First-principles data

compound  symmetry  theory  λ at the reflectance dip [nm]  reflectivity at the bottom of the spectral dip [%]
tetragonal TlNi₂S₂  I4/mmm  r2SCAN  400  26
orthorhombic NiGeSe  Pca2₁  r2SCAN  460  54